We ran DFT-r2SCAN on monoclinic P21/c HfO₂ with 3.12% anion-site C doping and 3.12% of O sites vacant for charge compensation (variable-cell relaxation to zero stress, Hf₃₂C₂O₆₀ supercell) and found that its mean static permittivity (at fixed strain) is 17.6, its lowest principal static permittivity (at fixed strain) is 15.3, its middle principal static permittivity (at fixed strain) is 18.5 and its highest principal static permittivity (at fixed strain) is 18.9. We ran DFT-PBEsol on a perovskite cell of 8 SrZrO₃ units with 2 of its zirconium atoms replaced by tin (single stress-free SQS, space group P21/m, pseudocubic axes a ≤ b ≤ c, single-domain response at 0 K and constant strain) (remark: the same calculation in r2SCAN+rVV10 missed its lab check) and found that its mean static permittivity is 29.6, its static permittivity along a is 32.9, its static permittivity along b is 27.9 and its static permittivity along c is 28.0.